When Sr₃Ag₂Fe₂O₅Se₂ [I4/mmm] is calculated with HSE06, the optical permittivity ε_opt is 5.79, the optical refractive index is 2.41, the double refraction is 0.021, the reflectivity below the band gap is 0.171 and the αe is 33.1 Å³ per formula unit.
When Sr₄RuO₆ [R3̄c] is calculated with HSE06, the optical permittivity ε_opt is 4.12, the optical refractive index is 2.03, the double refraction is 0.058, the reflectivity below the band gap is 0.116 and the αe is 19.8 Å³ per formula unit.
When La₂NiSnO₆ [P2₁/c] is calculated with r²SCAN+U and HSE06, the optical permittivity ε_opt is 4.33, the ionic permittivity is 16.0, the optical refractive index is 2.08, the double refraction is 0.028, the reflectivity below the band gap is 0.123 and the αe is 16.3 Å³ per formula unit.
We ran HSE06 on La₃VO₆ [Cmc2₁] and found that its optical permittivity ε_opt is 4.04, its optical refractive index is 2.01, its double refraction is 0.038, its reflectivity below the band gap is 0.113 and its αe is 19.2 Å³ per formula unit.